DFT results

| Formula | Symmetry | System | Theory | Mean distance from N to 3 Al neighbours (for the defect's N) [Å] |
|---|---|---|---|---|
| alpha-Al2O3 | R-3c | N on O's site next to a vacancy of Al, charge -3, C1 symmetry | PBEsol at r²SCAN's lattice | 1.846 |